CsCl-type NiAl(211) with a flat, clean surface, primitive surface cell; r²SCAN (remark: not checked against measurements); fraction of electrons reflected into another band 0.16
AsH3 on Ru(0001) precovered with 0.25 ML O in hcp sites, (2×2) cell, adsorbed as the whole molecule, 0.99 per square nanometre; r2SCAN+rVV10 (remark: at best metastable, as a reacted form is lower in r2SCAN+rVV10); deformation energy of the surface 0.03 eV; deformation energy of the adsorbate 0.10 eV; interaction energy of the deformed adsorbate and surface -1.77 eV; nonlocal dispersion term of the adsorption energy -0.31 eV; zero-point energy change on adsorption 0.08 eV; highest harmonic wavenumber of the adsorbate 2229 cm-1
hexagonal GaN, Ge_N, total spin moment of 2 μB in the +3 charge state and 3 μB in the +2 charge state; HSE06 (remark: one charge is never the lowest (negative U); the same atoms are lower as another defect; the spin is unsure; a lower electronic state was found; the carrier changes its orbital on the way; one vibration describes it poorly; from an extrapolated curve; such barriers missed their lab check, and real ones can be far lower); classical capture barrier from the configuration-coordinate curves (electron capture at charge +3) 0.18 eV
the gas-phase ion-pair formation e⁻ + IrFCl → IrCl⁺ + F⁻ + e⁻; PBE0-D3(BJ)//ωB97X-D3(BJ) (remark: not checked against measurements); thermochemical threshold energy at 0 K 10.34 eV
stack of ZrO2 (monoclinic, (010) orientation) between TiN(001) electrodes with its oxygen content raised by 5.5 atoms/nm², model's 16 Ti atoms bonded to five N and one O in the electrode in a stack; PBEsol on r2SCAN geometries (remark: atoms' shifts narrowly missed their lab check; one small model of the interface); mean initial-state Ti 2p binding-energy shift (relative to the mean line inside the electrode) 0.63 eV; lowest initial-state Ti 2p binding-energy shift (relative to the mean line inside the electrode) 0.39 eV; highest initial-state Ti 2p binding-energy shift (relative to the mean line inside the electrode) 0.84 eV
amorphous InGaZnO4, O atom (bonded to 2 In and 2 Zn at 1.97 to 2.24 Å), quenched structure 1, no defects; LAK on r2SCAN geometries (remark: such values missed their lab check; a learned potential made the glass); quadrupole coupling C_Q of ¹⁷O -3.07 MHz
Si(CH3)2(CHCH2) adsorbed on Cu(111); RPBE//rev-vdW-DF2 (remark: the same calculation in rev-vdW-DF2 missed its lab check); formation energy (against CH4(g), SiH4(g) and H2(g)) 3.69 eV
nitrogen-on-oxygen substitutional defect in amorphous indium-gallium-zinc oxide (In:Ga:Zn molar ratio of 1:1:4), O site, d(O–Ga) = 1.84, 1.88 Å and d(O–Zn) = 2.02, 2.25 Å in the defect-free cell, EF = E_CBM, chemical potentials from ½N2 and ½O2; HSE06 (relaxed in HSE06) (remark: a learned potential made the glass; not checked against measurements, and a related check on crystals missed; one site in one model; includes a lasting rearrangement of the glass); formation energy (charge -1) 3.62 eV
elementary step Mo(C6H6)2* → Mo(C6H6)* + C6H6* on Mo(110) at an H precoverage of 4.6 nm⁻², surface cell area 1.75 nm²; rev-vdW-DF2 (remark: this method missed its lab check on clean surfaces' barriers; a lower path, on which other bonds change too, may exist; the path may rise further; only an estimate, as no saddle converged); activation barrier from the adsorbed reactant 1.17 eV
4H-SiC, B_C–B_C complex, 4H polytype, charge -1, spin 1/2, on the quasi-cubic site of C and the quasi-cubic site of C, about Cs symmetry, nucleus: Si with 4 C at 1.88 to 1.89 Å, 4.78 Å from the atom with the most spin, mean of 2 alike; DD-PBE0 on HSE06 geometries (remark: the isotropic part lacks core polarization); isotropic ²⁹Si hyperfine coupling a -5.48 MHz; axial ²⁹Si hyperfine coupling b (A∥ = a + 2b) -1.59 MHz
initially bare W(110), then modified (added F: 4.7 per nm²), recoil ejection of F from the surface, kick along the outward normal to the F atom, which has 2 F-W bonds to the surface and is outermost, 0.85 nm² cell at 0 K; r²SCAN (remark: this method missed its lab check on differences between elements' cohesive energies); frozen-atom removal energy (to take neutral F far away with every atom frozen) 5.42 eV
gas-phase atomization of TaH to Ta + H; ωB97M-V//ωB97X-D3(BJ) (remark: not checked against measurements; a ground state's spin is unsure; an atom's spin-orbit lowering may be too small); bond dissociation energy at 0 K 2.33 eV